Simulation summary

crystal & symmetry & case & method & remark & result \\
\hline
Ag8MnGa7O16 & C2/m & - & DFT (r2SCAN) & - & bulk modulus K 158 GPa \\
(0 3 1) Y2InGaGe surface & Pmc21 & - & DFT (r2SCAN) & - & surface energy γ 1.13 J m-2 \\
Y5Mo2O12 & C2/m & - & DFT (r2SCAN) & - & calculated lowest direct bandgap 0.47 eV; calculated SOC-corrected band gap 0.39 eV \\
BiNiVO5 & P-1 & neutral Ni monovacancy, at the Ni-rich extreme & r2SCAN+U & - & formation energy 5.06 eV \\
Zr3GaO & Cmcm & (130) surface & DFT (r2SCAN) & on (130), next to Zr & r2SCAN activation energy for dissociation of adsorbed H2 0.09 eV; energy of the H2 dissociation transition state with the r2SCAN functional -0.39 eV \\
SrV2O5 & Pmmn & - & r2SCAN+U & - & free energy of adsorption ΔG_ads of OH -0.62 eV; overpotential for water oxidation to O₂ 1.73 V; free energy change from *OH to *O 0.16 eV; distance of the descriptor ΔG(*O) − ΔG(*OH) from 1.6 eV 1.44 eV \\
Cu2In2SeS3 & C2 & - & r2SCAN+rVV10 & - & heat of formation -0.61 eV atom⁻¹ \\
orthorhombic BiSbSe3 & Pnma & - & r2SCAN+D4 & - & bulk modulus K 27 GPa \\